cobalt (0001) substrate carrying an adsorbed layer of atomic hydrogen, simulation cell of 0.85 nm² in the surface plane by RPBE//rev-vdW-DF2 (remark: not checked against measurements) → mean formation energy per adsorbate (1.2 per nm², against H2(g)) -0.44 eV, mean formation energy per adsorbate (4.7 per nm², against H2(g)) -0.37 eV, mean formation energy per adsorbate (7.1 per nm², against H2(g)) -0.37 eV, mean formation energy per adsorbate (9.4 per nm², against H2(g)) -0.36 eV, mean formation energy per adsorbate (11.8 per nm², against H2(g)) -0.33 eV, mean formation energy per adsorbate (14.1 per nm², against H2(g)) -0.31 eV
conversion of adsorbed CH$_{3}$N(C)CH$_{2}$CH(CH$_{3}$)O and adsorbed oxygen into adsorbed CH$_{3}$N(C)CH$_{2}$CH(CH$_{2}$)O and adsorbed OH on Ni(111) by optB88-vdW//rev-vdW-DF2 (remark: not checked against measurements) → reaction energy (each species adsorbed separately) 0.84 eV